First-principles data

## TiCoGe (P6$_{3}$mc, No. 186)
DFT (PBEsol) results
crystal density: 7.333 g/cm³
average nearest-neighbor distance ⟨d$_{NN}$⟩: 2.405 Å
cell parameter a: 3.967 Å
c-axis length: 5.961 Å
smallest separation between any cobalt atom and another atom: 2.355 Å

## CsKCa$_{2}$Sb$_{2}$ (P4mm, No. 99), at the lattice parameters of CsKCa$_{2}$Bi$_{2}$
DFT (PBEsol) results
median optical transition energy: 3.218 eV

## AgHgInTe3 (Cm)
PBE0-1/3 results
theoretical minimum direct band gap: 1.404 eV

## monoclinic silver carbonate, +2% uniaxial strain parallel to [001]
DFT-LDA results
effective mass of electrons: 0.77 m_0

## Mg$_{6}$BiSbN (F-43m, No. 216), biaxially strained by +1% in the (001) plane
PET-OMat-S (machine-learned potential) results
volume per atom: 20.5 A^3/atom

## Cs$_{3}$SF (Pm-3m, No. 221)
DFT-LDA results
bulk modulus B: 32 GPa

## Ni$_{6}$ZnCd (P-6m2, No. 187)
DFT (PBEsol) results
volume per atom: 11.7 A^3/atom

## Y$_{2}$ScInN$_{4}$ (Cmmm, No. 65)
r2SCAN meta-GGA results
hole effective mass (harmonic mean over directions): 0.420 m_0
isotropic shear modulus μ (Hill approximation): 119.0 GPa
aggregate Young's modulus Y (VRH): 291.9 GPa
ν$_{VRH}$: 0.227
longitudinal sound speed in the polycrystalline material: 7.446 km/s

## LuCuO$_{2}$ (R-3m, No. 166), -0.8% uniaxial strain parallel to [1-100]
HSE06 hybrid DFT results
volume per atom: 14.7 A^3/atom

## IrCo$_{2}$ (P-3m1, No. 164)
MACE-MPA-0 (machine-learned potential) results
formation energy: 0.08 eV/atom

## Au$_{5}$In$_{2}$ (Cccm, No. 66)
r²SCAN-L results
remark: doubtful: it includes the strain energy of another functional's geometry
formation energy: -0.12 eV/atom

## Li$_{2}$MnSiSe$_{4}$ (I-42m, No. 121), biaxially strained by +2.25% in the (001) plane, cell otherwise fixed
DFT (PBEsol) results
hole effective mass (harmonic mean over directions): 0.737 m_0
maximum local spin moment: 4.235 Bohr magnetons
ΔE vs. the undeformed cell: 6.451 meV per atom
average in-plane normal stress (+ tensile, − compressive): 2.012 GPa